Within PBEsol on HSE06 geometries, Hf on Zr's site next to Si on Zr's site in monoclinic ZrO2 in P21/c (charge -1, spin 1/2, about C1 symmetry, nucleus: Zr with 7 O at 2.03 to 2.31 Å, 2.93 Å from the atom with the most spin) is found to have a quadrupole interaction constant eQV_zz/h for zirconium-91 of -23.7 MHz and a Voronoi spin population of the atom of 0.004 electrons.